Calculations on Si substituting for C in trigonal Ta₂C (tantalum hemicarbide) (P3̄m1) (rich limits set by the pure elements or spontaneous vacancies, ignoring other compounds) with r2SCAN (remark: not checked against measurements) yield a solution energy of Si under Ta-rich conditions, relative to bulk Si of 2.02 eV and a solution energy of Si under C-rich conditions, relative to bulk Si of 4.22 eV. With PBE0-D3(BJ) on r²SCAN+rVV10 geometries, we obtain for one H2O molecule in P-doped amorphous SiO2 (PSG) with eight Si atoms for every P atom (simulation cell Si₃₂P₄O₇₄) (at one cell's lowest site, centred 2.42 Å from the nearest atom of the undisturbed glass, closest contact H to O 1.67 Å) (remark: not checked against measurements; the glass is a bond-switching model) a solution energy (relative to the free gas, negative if bound) of -0.51 eV. Calculations on Ag substituting for Si in hexagonal Ti₅Si₃ (pentatitanium trisilicide) (P6₃/mcm) with RPBE on r²SCAN geometries (remark: not checked against measurements) yield a heat of solution of silver (references: bulk Ag and bulk Si) of 2.84 eV. Calculations on interstitial Ir in amorphous HfO₂ (charge +2, Fermi level at mid-gap, mean over cells' lowest sites) with r2SCAN (remark: not checked against measurements; a learned potential made the glass; the glass settled further in some cells) yield a solution energy relative to bulk Ir of 3.54 eV and an E_sol vs. isolated Ir atom of -3.56 eV. Calculations on an Al interstitial defect in tetragonal Ti₂CN (I4₁/amd) (an ordered alloy) with PBEsol on r²SCAN geometries (remark: not checked against measurements) yield a solution energy of Al relative to bulk Al of 7.53 eV. Calculations on an Na-atom interstitial in amorphous SiCN:H film material with hydrogen concentration of 39 at.% (charge 0, mean over cells' lowest sites) with DD-PBE0 on r²SCAN geometries (remark: not checked against measurements; the glass is a bond-switching model; charge or spin leaves the guest in some cells; the glass settled further in some cells) yield an E_sol vs. isolated Na atom of -0.31 eV. With rev-vdW-DF2 on r²SCAN+rVV10 geometries, we obtain for one He atom in amorphous HfSiO₄ network (at one cell's lowest site, centred 2.76 Å from the nearest atom of the undisturbed glass, closest contact He to O 2.76 Å) (remark: not checked against measurements; a learned potential made the glass) a solution energy (relative to the free gas, negative if bound) of -0.03 eV. With r²SCAN on r²SCAN+rVV10 geometries, we obtain for one He atom in amorphous Nb₂O₅ network (at one cell's lowest site, centred 2.95 Å from the nearest atom of the undisturbed glass, closest contact He to O 2.95 Å) (remark: not checked against measurements; a learned potential made the glass) a solution energy (relative to the free gas, negative if bound) of 0.00 eV. Calculations on one HF molecule in fluorosilicate glass (SiOF) with 7% F (modelled as Si36F8O68) (at one cell's lowest site, centred 2.54 Å from the nearest atom of the undisturbed glass, closest contact H to F 1.69 Å) with PBE0-D3(BJ) on r²SCAN+rVV10 geometries (remark: not checked against measurements; the glass is a bond-switching model) yield a solution energy (relative to the free gas, negative if bound) of -0.36 eV. Calculations on a Co interstitial defect in hexagonal TaB₂ (tantalum diboride) (P6/mmm) with RPBE on r²SCAN geometries (remark: not checked against measurements; it pushes an atom of B off its site) yield a solution energy of Co relative to bulk Co of 3.79 eV. Calculations on one Ar atom in amorphous Si₄₀O₇₀ (SiOₓ, x = 1.75) (at one cell's lowest site, centred 3.25 Å from the nearest atom of the undisturbed glass, closest contact Ar to O 3.28 Å) with PBE0-D3(BJ) on r²SCAN+rVV10 geometries (remark: not checked against measurements; the glass is a bond-switching model) yield a solution energy (relative to the free gas, negative if bound) of -0.23 eV. With HSE06 on r²SCAN geometries, we obtain for interstitial Ru in amorphous HfSiO₄ (charge +4, Fermi level at mid-gap, mean over cells' lowest sites) (remark: not checked against measurements; a learned potential made the glass) an E_sol vs. isolated Ru atom of -0.03 eV. Calculations on one Ne atom in amorphous organosilicate dielectric (SiCOH) containing one -CH3 group per silicon atom (simulated as Si₂₂C₂₂O₃₃H₆₆) (at one cell's lowest site, centred 2.65 Å from the nearest atom of the undisturbed glass, closest contact Ne to H 2.66 Å) with r²SCAN+rVV10 (remark: not checked against measurements; the glass is a bond-switching model) yield a solution energy (relative to the free gas, negative if bound) of -0.14 eV and a zero-point energy correction to the solution energy of 0.01 eV. With PBEsol on rescaled r²SCAN geometries, we obtain for a H interstitial defect in orthorhombic TiSi₂ (titanium disilicide) (Cmcm) (most stable site, H taken from H2 gas) (remark: not checked against measurements) an energy of solution ΔE_sol (ZPE not included) of 0.94 eV and a solution energy with zero-point vibrational energy (ZPVE) evaluated at the r2SCAN level of 1.00 eV. Calculations on an Mo-atom interstitial in amorphous SiCN:H film material with hydrogen concentration of 39 at.% (charge +2, Fermi level at mid-gap, mean over cells' lowest sites) with DD-PBE0 on r²SCAN geometries (remark: not checked against measurements; the glass is a bond-switching model; the glass settled further in some cells) yield an E_sol vs. isolated Mo atom of -0.41 eV. With PBEsol on r²SCAN geometries, we obtain for interstitial Si in TiAlN2 (I41/amd) (an ordered alloy) (remark: not checked against measurements; a lower, disordered structure isn't counted) a solution energy of Si relative to bulk Si of 8.89 eV.